First-principles data

We ran r²SCAN on orthorhombic CuGeO₃ and found that its calculated density is 5.03 g/cm³, its E_hull (compound itself excluded from the hull) is 36 meV per atom and its cohesive energy is 4.62 eV atom⁻¹. When CuGeO3 (Pmma) is measured, the density is 5.11 g/cm³.
When CoNb₂O₆ in C2/c, #15 is calculated with r2SCAN+U, the calculated density is 5.33 g/cm³ and the E_hull (compound itself excluded from the hull) is -42 meV per atom. Experimentally, CoNb2O6 (Pbcn) has a density of 5.56 g/cm³.
We ran r²SCAN on CaSe in P6₃/mmc, #194 and found that its calculated density is 3.73 g/cm³, its E_hull (compound itself excluded from the hull) is 77 meV per atom and its cohesive energy is 4.55 eV atom⁻¹. As measured, CaSe (Fm-3m) has a density of 3.82 g/cm³ and a cohesive energy of 4.02 eV per atom (heats of formation).
When Mn₂FeNiSb₂ in P4̄m2, #115 is calculated with r²SCAN, the calculated density is 7.37 g/cm³ and the cohesive energy is 3.66 eV atom⁻¹.
We ran r2SCAN+rVV10 on MgIn2Te2I2 in P3m1 and found that its calculated density is 5.10 g/cm³, its E_hull (compound itself excluded from the hull) is 7 meV per atom and its cohesive energy is 2.91 eV atom⁻¹.
When K₂Be₂MnTe₄ in I222, #23 is calculated with r²SCAN, the calculated density is 4.24 g/cm³, the E_hull (compound itself excluded from the hull) is 50 meV per atom and the cohesive energy is 3.17 eV atom⁻¹.
We ran GGA-PBE on RbNaFe2O4 in C2 and found that its calculated density is 3.81 g/cm³ and its cohesive energy is 4.50 eV atom⁻¹.
When NaMgFeF₆ in P3̄1c, #163 is calculated with r2SCAN+U, the calculated density is 3.49 g/cm³ and the E_hull (compound itself excluded from the hull) is 29 meV per atom.
When Tl₂Cd₃Te₄ in P4₂/nnm, #134 is calculated with r2SCAN+rVV10, the calculated density is 7.02 g/cm³, the E_hull (compound itself excluded from the hull) is 71 meV per atom and the cohesive energy is 2.46 eV atom⁻¹.
When As in Cmmm (no spin) is calculated with GGA-PBE, the calculated density is 6.04 g/cm³, the cohesive energy is 2.80 eV atom⁻¹ and the total DOS at the Fermi energy is 0.46 per eV per atom. Experimentally, As (R-3m) has a cohesive energy of 290 kJ/mol (standard atomization enthalpy). Experimentally, As (phase not stated) has a density of 5.72 g/cm³ (293 K, one allotrope, not named).
We ran r²SCAN on Tl₄Ca₃O₉ in C2/m, #12 and found that its calculated density is 8.05 g/cm³, its E_hull (compound itself excluded from the hull) is 8 meV per atom and its cohesive energy is 4.20 eV atom⁻¹.
We ran r²SCAN on Rb₂PdAs₂ in Cmcm, #63 and found that its calculated density is 4.58 g/cm³ and its cohesive energy is 2.89 eV atom⁻¹.
When BiSnI₂ in R3̄m, #166 is calculated with r²SCAN, the calculated density is 5.72 g/cm³, the E_hull (compound itself excluded from the hull) is 23 meV per atom and the cohesive energy is 2.39 eV atom⁻¹.
We ran r2SCAN+D4 on PtGeI₆ in R3̄, #148 and found that its calculated density is 5.41 g/cm³.
We ran r²SCAN on LaPtAu in F4̄3m, #216 and found that its calculated density is 10.61 g/cm³, its E_hull (compound itself excluded from the hull) is 441 meV per atom, its cohesive energy is 4.92 eV atom⁻¹ and its total DOS at the Fermi energy is 0.06 per eV per atom.
We ran r²SCAN on MgAuCl₃ in Pnma, #62 and found that its calculated density is 4.61 g/cm³, its E_hull (compound itself excluded from the hull) is 46 meV per atom and its cohesive energy is 3.19 eV atom⁻¹.
We ran r²SCAN on BaAg2S2 in I4/mmm and found that its calculated density is 6.09 g/cm³ and its cohesive energy is 3.77 eV atom⁻¹.
When K₂AgVSe₄ in Fddd, #70 is calculated with GGA-PBE, the calculated density is 3.80 g/cm³ and the cohesive energy is 3.38 eV atom⁻¹.
When PdAuF₅ in P1̄, #2 is calculated with r²SCAN, the calculated density is 6.26 g/cm³ and the cohesive energy is 2.98 eV atom⁻¹.
We ran r²SCAN on CrMo₂Cl₉ in P1, #1 and found that its calculated density is 3.41 g/cm³, its E_hull (compound itself excluded from the hull) is 58 meV per atom and its cohesive energy is 3.46 eV atom⁻¹.
We ran r²SCAN on Mg₂VN₃ in Cmc2₁, #36 and found that its calculated density is 3.27 g/cm³, its E_hull (compound itself excluded from the hull) is -120 meV per atom and its cohesive energy is 4.90 eV atom⁻¹.
When LiMn₂O₄ in Imma, #74 is calculated with r2SCAN+U, the calculated density is 4.26 g/cm³ and the E_hull (compound itself excluded from the hull) is 3 meV per atom. In the lab, LiMn2O4 (spinel, Fd-3m) shows a density of 4.2 g/cm³.
When Cs₂KAlP₂ in Ibam, #72 is calculated with r²SCAN, the calculated density is 3.36 g/cm³, the E_hull (compound itself excluded from the hull) is -14 meV per atom and the cohesive energy is 2.74 eV atom⁻¹.
We ran r2SCAN+rVV10 on Mn₃Se₂S in P6̄2m, #189 and found that its calculated density is 5.30 g/cm³, its E_hull (compound itself excluded from the hull) is 8 meV per atom and its cohesive energy is 4.12 eV atom⁻¹.
We ran r2SCAN+rVV10 on BiMgO₂Cl in P2₁/m, #11 and found that its calculated density is 5.67 g/cm³, its E_hull (compound itself excluded from the hull) is 92 meV per atom and its cohesive energy is 4.30 eV atom⁻¹.
When V₃GeH₂ in Ama2, #40 is calculated with r²SCAN, the calculated density is 6.48 g/cm³, the E_hull (compound itself excluded from the hull) is 36 meV per atom, the cohesive energy is 4.07 eV atom⁻¹ and the total DOS at the Fermi energy is 0.41 per eV per atom.
We ran r²SCAN on sanguite (KCuCl3) in P21/c and found that its calculated density is 2.86 g/cm³, its E_hull (compound itself excluded from the hull) is -15 meV per atom and its cohesive energy is 3.10 eV atom⁻¹. When KCuCl3 (P21/c) is measured, the density is 2.86 g/cm³ (monoclinic).
We ran r2SCAN+U on Li₃Co₄O₇ in Cm, #8 and found that its calculated density is 5.30 g/cm³ and its E_hull (compound itself excluded from the hull) is 47 meV per atom.
When NaBF4 in P-43m is calculated with r²SCAN, the calculated density is 2.50 g/cm³, the E_hull (compound itself excluded from the hull) is 51 meV per atom and the cohesive energy is 4.92 eV atom⁻¹. Experimentally, NaBF4 (orthorhombic, Cmcm) has a density of 2.47 g/cm³.
When LiH₆AsO₆ in P2₁, #4 is calculated with r2SCAN+rVV10, the calculated density is 3.10 g/cm³, the E_hull (compound itself excluded from the hull) is -7 meV per atom and the cohesive energy is 3.88 eV atom⁻¹.
When cubic Laves phase GdCo₂ is calculated with r²SCAN, the calculated density is 9.75 g/cm³, the E_hull (compound itself excluded from the hull) is 7 meV per atom, the cohesive energy is 4.57 eV atom⁻¹ and the total DOS at the Fermi energy is 1.01 per eV per atom. When GdCo2 (Fd-3m) is measured, the density is 9.6 g/cm³.
We ran r²SCAN on VW₄C₄N in P3m1, #156 and found that its calculated density is 13.96 g/cm³, its E_hull (compound itself excluded from the hull) is 52 meV per atom, its cohesive energy is 7.54 eV atom⁻¹ and its total DOS at the Fermi energy is 0.18 per eV per atom.